DFT results

crystal & symmetry & system & theory & remark & result \\
\hline
Mg7CuO8 & P4/mmm & neutral Mg-on-Cu antisite, 64-atom cell & DFT (LDA) & - & density of states within about 0.4 eV of the Fermi level 0.148 states/eV per atom \\
Y$_{2}$SiSe & P4/mmm & - & MN12-SX & - & density of states within about 0.4 eV of the Fermi level 0.176 states/eV per atom \\
Ca$_{2}$MgAu$_{3}$Al$_{4}$ & C222 & Al-site Pb (Pb$_\text{Al}$) (site 1 of 3), 1/12 substitution & OFR2 & - & density of states within about 0.4 eV of the Fermi level 0.487 states/eV per atom \\
ZrRu2Sn & Fm-3m & - & HSEsol & - & density of states within about 0.4 eV of the Fermi level 0.056 states/eV per atom \\
ScRu$_{4}$Sn$_{3}$ & I4/mmm & - & hybrid DFT (HSE06) & doubtful & density of states within about 0.4 eV of the Fermi level 0.176 states/eV per atom \\
IrO2 & Pa-3 & H substituting for O, 12.5% H & DFT (r2SCAN) & - & density of states within about 0.4 eV of the Fermi level 0.471 states/eV per atom \\
SrIrCuZn & R3m & neutral Ir-on-Zn antisite (Ir$_\text{Zn}$), 32-atom supercell & r²SCAN+SOC & - & density of states within about 0.4 eV of the Fermi level 0.471 states/eV per atom \\
Sr$_{2}$CaLaTe$_{4}$ & P2/m & - & DFT (r2SCAN) & - & density of states within about 0.4 eV of the Fermi level 0.351 states/eV per atom; shear modulus (Hill average) 24.62 GPa; Young's modulus (Hill average) 61.61 GPa; Poisson's ratio (Hill average) 0.251; longitudinal speed of sound in a polycrystal 3.816 km/s; transverse speed of sound in a polycrystal 2.200 km/s \\
CaPt3PdB & P6/mmm & - & DFT (r2SCAN) & - & density of states within about 0.4 eV of the Fermi level 0.406 states/eV per atom \\
TiMo$_{3}$ & Immm & - & r²SCAN+SOC & - & density of states within about 0.4 eV of the Fermi level 0.668 states/eV per atom \\
Pt$_{6}$Ga$_{8}$Si & R-3 & neutral Pt monovacancy (V$_\text{Pt}$), 30-atom supercell & HSEsol & - & density of states within about 0.4 eV of the Fermi level 0.218 states/eV per atom \\
NbCrPt6 & P4/mmm & - & DFT-PBEsol & - & density of states within about 0.4 eV of the Fermi level 0.792 states/eV per atom; spin polarisation near the Fermi level 55.05 %; largest spin moment on one atom 3.211 μB \\